First-principles data

At the r²SCAN+rVV10 level, Cs2 Hf1 O3 in No. 62 shows an energy of formation of -2.62 eV per atom.

At the HSE06 level, As2 Ge1 Ni2 O12 Te1 in No. 149 shows an energy of formation of -1.19 eV per atom.

At the r²SCANh level, antiperovskite Mg3AsN shows an energy of formation of -0.91 eV per atom.

At the r2SCAN level, Si2 Ta3 in No. 121 shows an energy of formation of -0.48 eV per atom.